DFT results

r²SCAN+rVV10 on rescaled r²SCAN geometries gives interstitial P (P$_{i}$) diffusion in titanium silicide (TiSi$_{2}$) (Fddd) (at rest P takes a site of Si and pushes that atom out, with a the shortest axis and c the longest) (remark: not checked against measurements; a lower, broken-up form of the interstitial isn't counted; an unconverged hop may be higher; the path seems to pass a lower site, so the real barrier is higher) a [100] migration barrier ΔE$_{mig}$ without zero-point vibrational energy (ZPVE) of 0.24 eV and a diffusion barrier along [100] with r2SCAN zero-point correction of 0.22 eV.

RPBE on rescaled r²SCAN geometries predicts that interstitial Cl (Cl$_{i}$) diffusion in nickel silicide (NiSi) (Pnma) (in its equilibrium configuration Cl kicks out a host Si atom and occupies its site) (remark: not checked against measurements; the small cell strains the interstitial, raising its energy; the small cell strains the saddle, raising its energy; an unconverged hop may be higher; a lower path may have been missed; reaching this path from the most stable site may cost more) has a [100] migration barrier ΔE$_{mig}$ without zero-point vibrational energy (ZPVE) of 1.45 eV and a diffusion barrier along [100] with r2SCAN zero-point correction of 1.47 eV.